Within r²SCAN+rVV10, the removal of one surface atom as TiI(g) on initially bare TiN(100), after adsorbing 8.4 I per nm² (0.71 nm² cell) (remark: not checked against measurements; an upper bound) is found to have an E_rem, lowest value among the sites found, any ligands sourced from the surface of 6.94 eV.
Within rev-vdW-DF2//r²SCAN+rVV10, the removal of one surface atom as CF2(g) on diamond(100)-(2×1), with one H on each dimer atom, after adsorbing 2.0 HF per nm² (1.01 nm² cell) (remark: not checked against measurements; a rebuilt layer, which a real surface needn't reach; an upper bound) is found to have an E_rem, lowest value among the sites found, any ligands sourced from the surface of 5.48 eV.
Within r²SCAN+rVV10, the removal of one surface atom as ZrCl4(g) on rearranged form of bare monoclinic ZrO2(001), after replacing 2.8 O per nm² by 2 Cl each (1.07 nm² cell) (remark: not checked against measurements; a rebuilt layer, which a real surface needn't reach; an upper bound) is found to have an E_rem, lowest value among the sites found, any ligands sourced from the surface of 4.53 eV.
The removal of one surface atom as SiI4(g) on initially clean Si(111)-(2×2) adatom–rest-atom surface after adsorption of 7.8 I atoms per nm² (lateral cell area of 1.53 nm²) was studied in rev-vdW-DF2//r²SCAN+rVV10 (remark: not checked against measurements; a rebuilt layer, which a real surface needn't reach; an upper bound), where its E_rem, lowest value among the sites found, any ligands sourced from the surface equals 2.76 eV.
Within RPBE//r²SCAN+rVV10, the removal of one surface atom as CO2(g) on O-covered 4H-SiC(11-20) (bare starting surface, 29.8 O nm⁻²) (lateral cell area of 1.07 nm²) (remark: not checked against measurements; a rebuilt layer, which a real surface needn't reach; an upper bound) is found to have an E_rem, lowest value among the sites found, any ligands sourced from the surface of -0.89 eV.
Within r²SCAN+rVV10, the removal of one surface atom as AuF(g) on clean Au(111) surface after uptake of 1.1 F atoms/nm² (lateral cell area of 0.87 nm²) (remark: not checked against measurements; an upper bound) is found to have an E_rem, lowest value among the sites found, any ligands sourced from the surface of 4.34 eV.
The removal of one surface atom as H2O(g) on HCl/SiO2(0001) (α-quartz, 2.8 molecules nm⁻² adsorbed on the clean siloxane-bridged surface) (lateral cell area of 1.44 nm²) was studied in HSE06//r²SCAN+rVV10 (remark: not checked against measurements; a rebuilt layer, which a real surface needn't reach; an upper bound), where its E_rem, lowest value among the sites found, any ligands sourced from the surface equals 2.13 eV.
The removal of one surface atom as WO2Br2(g) on initially bare monoclinic WO3 (001) surface after exchanging 2.8 O nm⁻² for 2 Br apiece (lateral cell area of 1.08 nm²) was studied in RPBE//r²SCAN+rVV10 (remark: not checked against measurements; an upper bound), where its E_rem, lowest value among the sites found, any ligands sourced from the surface equals 0.45 eV.
The removal of one surface atom as GeF(g) on H-passivated Ge(111) slab, one H per top Ge atom, with 0.8 HF per square nanometre adsorbed on it (lateral cell area of 1.25 nm²) was studied in rev-vdW-DF2//r²SCAN+rVV10 (remark: not checked against measurements; a rebuilt layer, which a real surface needn't reach; an upper bound), where its E_rem, lowest value among the sites found, any ligands sourced from the surface equals 4.14 eV.
The removal of one surface atom as SiF4(g) on initially bare Si0.5Ge0.5(100), with buckled dimers (p(2×2)), after adsorbing 13.1 F per nm² (1.23 nm² cell) was studied in rev-vdW-DF2//r²SCAN+rVV10 (remark: not checked against measurements; a rebuilt layer, which a real surface needn't reach; an upper bound; one random arrangement of the alloy), where its E_rem, lowest value among the sites found, any ligands sourced from the surface equals 1.76 eV.
The removal of one surface atom as Nb(g) on initially bare NbN(100) with 10.3 N per nm² removed and 3 F put in place of each (lateral cell area of 0.78 nm²) was studied in RPBE//r²SCAN+rVV10 (remark: not checked against measurements; a rebuilt layer, which a real surface needn't reach; an upper bound; the slab may be too thin), where its E_rem, lowest value among the sites found, any ligands sourced from the surface equals 7.78 eV.
Within r²SCAN+rVV10, the removal of one surface atom as Ag(g) on initially bare Ag(111), after adsorbing 27.8 F per nm² (0.86 nm² cell) (remark: not checked against measurements; a rebuilt layer, which a real surface needn't reach; an upper bound) is found to have an E_rem, lowest value among the sites found, any ligands sourced from the surface of 3.28 eV.
Within HSE06//r²SCAN+rVV10, the removal of one surface atom as NH3(g) on GaN(0001) with 7.6 × 10¹⁴ HCl/cm² adsorbed on an initial termination of 75% Ga–NH2 and 25% Ga–NH3 (lateral cell area of 1.05 nm²) (remark: not checked against measurements; a rebuilt layer, which a real surface needn't reach; an upper bound; the polar slab has an unscreened field) is found to have an E_rem, lowest value among the sites found, any ligands sourced from the surface of 0.80 eV.
The removal of one surface atom as H2O(g) on OH-terminated amorphous Al2O3 (restructured, HF uptake of 1.8 molecules nm⁻²) (lateral cell area of 1.11 nm²) was studied in RPBE//r²SCAN+rVV10 (remark: not checked against measurements; a rebuilt layer, which a real surface needn't reach; an upper bound; one patch of a glass that a learned potential made), where its E_rem, lowest value among the sites found, any ligands sourced from the surface equals 0.47 eV.